Computed values

## Cd0.633Mg0.367CN2 (R-3m, no. 166), randomly mixed alloy
r2SCAN meta-GGA results
volume: 12.3 Å3/atom

## trigonal SbSeF (P3m1, no. 156), missing F atom
r²SCAN+rVV10 with HSE06 band edges results
remark: The perfect crystal gains by a distortion that a defect or a carrier set off in another calculation, so it is probably unstable at 0 K, and these numbers are for the undistorted form
(+/0) defect level above the top of the valence band: 1.21 eV
donor ionization energy (+/0): 0.00 eV

## monoclinic NH4ScAs2O7 (P2_1/c, no. 14), missing O atom, 4e (0.01, 0.52, 0.27)
HSE06 hybrid DFT results
remark: further charges may be stable; The perfect crystal gains by a distortion that a defect or a carrier set off in another calculation, so it is probably unstable at 0 K, and these numbers are for the undistorted form
(2+/0) defect level above the top of the valence band: 2.29 eV
(2+/0) defect level below the bottom of the conduction band: 3.60 eV

## hexagonal WS2 (tungsten disulfide) (P6_3/mmc, no. 194), migration of the Sn interstitial, bulk 2H, doubly positive
HSE06 hybrid DFT results
remark: r2SCAN's barrier changed by -0.31 eV from the smaller supercell to the larger, so it may not be converged in the cell's size
E_mig within the (0 0 1) plane: 1.36 eV